First-principles data

| crystal | system | functional | remark | result |
|---|---|---|---|---|
| β-Si₃N₄(0001) with NH₂ and NH coverages of 6.0 and 6.0 nm⁻² | etch step (*N)2(*NH)SiH + H2O(g) → (*N)2SiH(OH)···*NH2 (H2O adding across the Si-N back bond (to *NH)), 1.50 nm² slab model | transition-state theory on HSE06-D3(BJ)//r²SCAN+rVV10 with a ωB97M-V cluster correction | r2SCAN+rVV10 missed its lab check on barriers | log10 of the elementary-step rate constant in s⁻¹ from the adsorbed state at T = 25 °C -17.2; log10 of the elementary-step rate constant in s⁻¹ from the adsorbed state at T = 250 °C -4.4; log10 of the elementary-step rate constant in s⁻¹ from the adsorbed state at T = 600 °C 2.3 |
| bare α-quartz SiO₂(0001) closed by siloxane bridges | etch step (*O)2SiF2 + HF(g) + HF(g) → (*O)SiF3 + *OH + HF(g) (HF breaking the Si-O back bond, with a second HF as the proton's relay; once the site has reacted with 2 HF), 1.44 nm² slab model | transition-state theory on HSE06-D3(BJ)//r²SCAN+rVV10 | r2SCAN+rVV10 missed its lab check on barriers | log10 of the elementary-step rate constant in s⁻¹ from the adsorbed state at T = 25 °C -2.1; log10 of the elementary-step rate constant in s⁻¹ from the adsorbed state at T = 250 °C 3.6; log10 of the elementary-step rate constant in s⁻¹ from the adsorbed state at T = 600 °C 6.6 |
| otherwise H-covered Ge(001)-2×1 | reaction CH3* + H* → CH4(g) (recombinative desorption) at neighbouring atoms of two dimers in one row (Ge-CH3 and Ge-H), 2.56 nm² cell | transition-state theory on rev-vdW-DF2//r²SCAN+rVV10 | r2SCAN+rVV10 missed its lab check on barriers | log10 of the rate coefficient for crossing the barrier, in s⁻¹, at 300 °C -5.7; log10 of the rate coefficient for crossing the barrier, in s⁻¹, at 400 °C -2.8; log10 of the rate coefficient for crossing the barrier, in s⁻¹, at 500 °C -0.8 |
| H-covered Si(100)-(2×1) at 1 ML (one H per dimer atom) | reaction Si-H* + Mn(iPr-amd)2 → Si-Mn(iPr-amd)* + HiPr-amd (ligand exchange on a hydrogen-ended surface; iPr-amd = N,N'-diisopropylacetamidinato), lateral cell area of 1.18 nm² | transition-state theory on rev-vdW-DF2//r²SCAN+rVV10 | not checked against measurements; crowded by its periodic images; the products lie above the transition state | log10 k_ads→TS (k in s⁻¹) at 100 °C 7.2; log10 k_ads→TS (k in s⁻¹) at 200 °C 8.4; log10 k_ads→TS (k in s⁻¹) at 300 °C 9.1; log10 k_ads→TS (k in s⁻¹) at 400 °C 9.7 |
| clean amorphous Al₂O₃ surface | ligand transfer O* + Hacnac → O-H* + acnac* (acnac = 4-iminopent-2-en-2-olate), which hands acnac to a top Al atom (originally bonded to 3 O), A = 1.11 nm² per surface cell | transition-state theory on r²SCAN+rVV10 | not checked against measurements; one patch of a glass that a learned potential made | log10 k_ads→TS (s⁻¹) at 150 °C, adsorbed state as reactant 12.0 |